Task: estimate the PET-OMat-S (machine-learned potential) result for TlAgS (P4/nmm).
Answer: bulk modulus K 25 GPa